Task: estimate the PBE0-D3(BJ) on r2SCAN+rVV10 geometries result for the reaction Ta-O + CH3OH → Ta-OCH3 + H-O of one molecule with one Ta-O bond in a-Ta$_2$O$_5$ (avg. over 3 typical bond sites) (remark: the same calculation in r2SCAN+rVV10 missed its lab check on reaction energies; a learned potential made the glass; the search is unsure in glasses with a metal; at some sites the attacked bond doesn't fully break; at some sites it includes a lasting rearrangement of the glass).
Answer: reaction energy relative to the gas-phase molecule and the pristine glass (negative = exothermic) 1.27 eV

Task: estimate the rev-vdW-DF2//r2SCAN+rVV10 result for the reaction B2H6 → H* + B2H5* (dissociative adsorption) on clean platinum (111) surface (1.07 nm² supercell) (remark: not checked against measurements; its electronic state is in doubt; other bonds change too).
Answer: energy change on going from the separated reactants to the product -1.76 eV

Q: What does r2SCAN+rVV10//rev-vdW-DF2 give for *AlH(CH3)2Cl + *RuCl3 → *Ru(CH3)Cl3 + *AlH(CH3)Cl on the mixed Al/Ru-terminated RuAl(110) surface (remark: this method puts whole depositions too far uphill; the slab's lower magnetic state isn't used)?
A: The reaction energy for separately adsorbed reactants and products is -1.19 eV.

Task: estimate the rev-vdW-DF2//r2SCAN+rVV10 result for the reaction O-H* + O-Ni(acac)* → (O)2Ni* + Hacac (later ligand exchange; following O-H* + Ni(acac)2 → O-Ni(acac)* + Hacac; the grafted Ni is bonded to one O, one OH and one Si of the surface) on amorphous SiO2 with 4.1 OH per nm² (1.45 nm² cell) (remark: not checked against measurements; a second program differs on some of this step's energies; a structure isn't fully relaxed; one patch of a glass that a learned potential made).
Answer: ΔE$_{rxn}$ (adsorbed products, before desorption) 0.71 eV

Q: What does RPBE//r2SCAN+rVV10 give for the reaction Ga(CH3)3(g) → Ga(CH3)2* + CH3* (dissociative adsorption; Ga(CH3)2 goes to the As atom and CH3 to the Al atom) at two bonded surface atoms (bare Al and bare As) on bare GaAs(110) surface (1.35 nm² supercell) (remark: not checked against measurements)?
A: The energy change on going from the separated reactants to the product is -0.41 eV.

Q: What does r2SCAN+rVV10//rev-vdW-DF2 give for the reaction Mo(N(CH3)2)2* → Mo(CH3NCH2)(N(CH3)2)* + H* on Si-terminated Mo5Si3(110) (remark: this method puts whole depositions too far uphill)?
A: The reaction energy for separately adsorbed reactants and products is -0.48 eV.

Q: What does r2SCAN+rVV10//rev-vdW-DF2 give for AlHI* → AlI* + H* on the Al-terminated NiAl(100) surface (remark: this method puts whole depositions too far uphill)?
A: The reaction energy for separately adsorbed reactants and products is -0.28 eV.

Task: estimate the rev-vdW-DF2 on r2SCAN+rVV10 geometries result for the reaction Te-O + HF → Te-F + H-O of one molecule with one Te-O bond in a-TeO$_2$ (for cleavage of one 2.22 Å bond selected for a low transition-state energy, where the attacked Te has 4 O neighbors and the departing O has 2 Te neighbors, with an Te–O–Te angle of 132°) (remark: the same calculation in r2SCAN+rVV10 missed its lab check on reaction energies; a learned potential made the glass; other bonds change too; the molecule splits at another bond first).
Answer: reaction energy relative to the gas-phase molecule and the pristine glass (negative = exothermic) -0.32 eV

Q: What does optB88-vdW//rev-vdW-DF2 give for the O-transfer step from adsorbed CHC(CF$_3$)(O)O to the Ir(100) surface, CHC(CF$_3$)(O)O* → CHC(CF$_3$)O* + O* (remark: not checked against measurements)?
A: The reaction energy for separately adsorbed reactants and products is -0.62 eV.

Task: estimate the rev-vdW-DF2 result for the reaction Rh(cyclo[CH2CH2CHCHCH2CHCHCH])(EtCp)* → Rh(EtCp)* + cyclo[CH2CH2CHCHCH2CHCHCH]* on Rh(100) (remark: this method puts whole depositions too far uphill; a bond is so stretched that an adsorbate may be little more than its pieces).
Answer: reaction energy for separately adsorbed reactants and products -0.46 eV

Task: estimate the rev-vdW-DF2//r2SCAN+rVV10 result for the etch step (*Si)(*SiH)2SiF + F(g) → (*SiH)2SiF2 + *Si• (F• breaking the Si-Si back bond) on Si(110):H (1 H per top Si) (cell area 1.25 nm²) (remark: not checked against measurements).
Answer: E$_{rxn}$ (product minus isolated reactants) -3.80 eV

Q: What does r2SCAN+rVV10 give for the reaction Si-O + H2 → Si-H + H-O of one molecule with one Si-O bond in a-La$_2$Si$_2$O$_7$ (at a 1.61 Å scissile bond chosen as representative, where the attacked silicon has 4 O ligands and the leaving oxygen binds 1 Si and 2 La at 95° and 139° to the bond) (remark: this method missed its lab check on reaction energies; a learned potential made the glass; other bonds change too; the search is unsure in glasses with a metal; the attacked bond doesn't fully break)?
A: The reaction energy relative to the gas-phase molecule and the pristine glass (negative = exothermic) is 1.49 eV.

Q: What does r2SCAN+rVV10//rev-vdW-DF2 give for the reaction SiH2OC(CH3)(CHC(CH3)(O))* → acac* + SiH2* on Ru(10-11) (acac: acetylacetonate) (remark: not checked against measurements)?
A: The reaction energy for separately adsorbed reactants and products is -0.81 eV.

Q: What does optB88-vdW//rev-vdW-DF2 give for the bond-breaking step that turns adsorbed CH$_3$O into adsorbed CH$_3$ plus oxygen adatom on Co/Si-terminated CoSi$_2$(110) (remark: not checked against measurements)?
A: The reaction energy for separately adsorbed reactants and products is -1.03 eV.

Q: What does RPBE//rev-vdW-DF2 give for the SiCl$_2$CH$_3$* → CH$_3$* + SiCl$_2$* step on the ScSi(010) slab with Sc and Si in its terminating layer (bulk axis order c < a < b) (remark: not checked against measurements)?
A: The reaction energy for separately adsorbed reactants and products is 0.36 eV.

Q: What does r2SCAN+rVV10//rev-vdW-DF2 give for the surface step NH$_3$* + I* ⟶ NH$_2$* + HI* on Ni$_2$Al$_3$(10$\bar{1}$1) terminated by Al (remark: not checked against measurements)?
A: The reaction energy for separately adsorbed reactants and products is 1.45 eV.

Q: What does optB88-vdW//rev-vdW-DF2 give for the splitting of surface-bound SiH$_2$I$_2$ into surface-bound SiH$_2$I and one iodine adatom on the Si termination of C54-TiSi$_2$(111) precovered with CH$_3$CH(CH$_3$)O at an areal density of 4.4 nm⁻² (supercell area of 1.36 nm²) (remark: not checked against measurements; the surface itself rearranges; the layer rearranges into a lower form than its reference; an adsorbed state may be short-lived; the layer rearranges into a higher form than its reference, and a lower one may exist; the layer has a lower arrangement that the search missed; the search may have missed a lower arrangement of the layer)?
A: The reaction energy for separately adsorbed reactants and products is 0.20 eV.

Q: What does r2SCAN+rVV10 give for the reaction B-N + CH3OH → B-OCH3 + H-N of one molecule with one B-N bond in amorphous SiBCN with 8 at.% H (Si$_{28}$B$_{24}$N$_{54}$C$_8$H$_{10}$ model) (search over bonds of this kind, lowest result) (remark: this method missed its lab check on reaction energies; the glass is a bond-switching model; this glass's gap and easiest reactions may be those of defects; the attacked bond doesn't fully break)?
A: The reaction energy relative to the gas-phase molecule and the pristine glass (negative = exothermic) is -2.59 eV.

Q: What does r2SCAN+rVV10//rev-vdW-DF2 give for the SiF$_2$CH$_3$* fragmentation step giving CH$_3$* + SiF$_2$* on a Ti$_5$Si$_3$(0001) slab with an Si/Ti mixed termination (remark: not checked against measurements; run without spin, with rev-vdW-DF2's change with spin added; the program warned about an electronic state)?
A: The reaction energy for separately adsorbed reactants and products is -0.29 eV.

Task: estimate the RPBE//rev-vdW-DF2 result for the step Al(C$_2$H$_5$)$_2$* + CuCl* → Al(C$_2$H$_5$)$_2$Cl* + Cu* on θ-CuAl$_2$(101) terminated by Al/Cu (remark: this method puts whole depositions too far uphill).
Answer: reaction energy for separately adsorbed reactants and products -0.25 eV

Q: What does rev-vdW-DF2 give for the step Al(CH$_3$)$_2$* + CuI* → Al(CH$_3$)$_2$I* + Cu* on the η2-CuAl(001) surface terminated by Al/Cu (setting b < c < a) (remark: this method puts whole depositions too far uphill)?
A: The reaction energy for separately adsorbed reactants and products is 0.25 eV.

Task: estimate the rev-vdW-DF2 result for the reaction Mo(CH3NCH2)(N(CH3)2)* → Mo(N(CH3)2)* + CH3NCH2* on Mo/Si-terminated tetragonal MoSi2(110) (remark: this method puts whole depositions too far uphill).
Answer: reaction energy for separately adsorbed reactants and products 0.62 eV

Task: estimate the rev-vdW-DF2 result for the reaction H2O* → OH* + H* on Mo(110) precovered with 8.9 Cl per nm² (1.12 nm² cell) (remark: not checked against measurements; the layer rearranges into a higher form than its reference, and a lower one may exist).
Answer: reaction energy for separately adsorbed reactants and products -0.73 eV

Task: estimate the r2SCAN+rVV10//rev-vdW-DF2 result for the reaction Zr(MeCp)2(CH3)* → Zr(MeCp)(CH3)* + (MeCp)* on Si-terminated ZrSi2(021) (axes c < a < b) (remark: this method puts whole depositions too far uphill).
Answer: reaction energy for separately adsorbed reactants and products -0.33 eV

Task: estimate the optB88-vdW//rev-vdW-DF2 result for the reaction TaCp(NH)* → Ta(Cp)* + NH* on N-terminated ε-TaN(10-11) (remark: this method puts whole depositions too far uphill).
Answer: reaction energy for separately adsorbed reactants and products 0.00 eV

Q: What does rev-vdW-DF2//r2SCAN+rVV10 give for the reaction SbH3(g) → SbH2* + H* (dissociative adsorption) at the two atoms of one dimer (bare As and bare As) on c(4×4)β reconstruction of clean GaAs(001) (site: central dimer of a block, cell area: 1.28 nm²) (remark: not checked against measurements; other bonds change too)?
A: The energy change on going from the separated reactants to the product is 0.66 eV.

Task: estimate the r2SCAN+rVV10 result for the etch step H(g) → H (on its neighbour Ge), with the surface's Ge-Ge parted (the first reaction of H• near the Ge-Ge chain bond of (*Ge)(*GeF)2GeF) on (110) surface of germanium with one F atop every top-layer Ge atom (1.36 nm² supercell) (remark: not checked against measurements).
Answer: energy change from the separated reactants to the product -1.37 eV

Q: What does RPBE//r2SCAN+rVV10 give for the reaction GeH4(g) + H* → GeH3* + H2(g) (exchange with a surface group; the molecule's Ge atom gives one of its own H atoms to the leaving group, and takes the surface's) at a surface Sn atom next to Ge on H-terminated Ge(001)-(2×1) (2.56 nm² supercell) (remark: not checked against measurements; the path's product lies well above the lowest)?
A: The E(separated products) − E(separated reactants) is 0.62 eV, the pre-desorption reaction energy, from separated reactants to adsorbed products is 0.72 eV and the desorption energy E$_{des}$ (gaseous product) is -0.10 eV.

Q: What does RPBE//rev-vdW-DF2 give for the reaction Hf(MeCp)2(NH2)* → Hf(MeCp)(NH2)* + (MeCp)* on Hf/N-terminated HfN(100) (remark: this method puts whole depositions too far uphill)?
A: The reaction energy for separately adsorbed reactants and products is -0.74 eV.

Q: What does r2SCAN+rVV10 give for the reaction Sr-O + NH3 → Sr-NH2 + H-O of one molecule with one Sr-O bond in amorphous SrTiO3 (at one 2.5 Å bond picked as typical, with the attacked Sr bonded to 8 O, and the leaving O to 1 Ti and 4 Sr at angles of 87°, 95°, 104° and 105° to the bond) (remark: this method missed its lab check on reaction energies; a learned potential made the glass; other bonds change too; the search is unsure in glasses with a metal; the attacked bond doesn't fully break)?
A: The reaction energy relative to the gas-phase molecule and the pristine glass (negative = exothermic) is 1.00 eV.

Task: estimate the rev-vdW-DF2 on r2SCAN+rVV10 geometries result for the reaction Ge-Se + NH3 → Ge-NH2 + H-Se of one molecule with one Ge-Se bond in a-GeSe (one Ge–Se–Ge linkage of 94° picked for low TS energy, reacting bond 2.43 Å, with 2 Se and 2 Ge on the attacked Ge and 2 Ge on the leaving Se) (remark: the same calculation in r2SCAN+rVV10 missed its lab check on reaction energies; a learned potential made the glass; other bonds change too).
Answer: reaction energy relative to the gas-phase molecule and the pristine glass (negative = exothermic) 0.43 eV

Task: estimate the rev-vdW-DF2 result for Si(CH$_3$)$_3$(N(C(CH$_3$)(NCH$_3$))(CH$_3$))* → Me-amd* + Si(CH$_3$)$_3$* on Co(0001) (Me-amd: N,N'-dimethylacetamidinate) (remark: not checked against measurements).
Answer: reaction energy for separately adsorbed reactants and products -0.59 eV